When F on O's site next to a vacancy of O in cubic Sc2O3 (Ia-3) (charge -3, atom: O with 4 Sc at 2.04 to 2.41 Å, 5.5 Å from the defect) is calculated with PBEsol ΔSCF on r2SCAN geometries (remark: such values missed their lab check), the O 1s core-level binding energy shift from the defect-free crystal is -0.89 eV.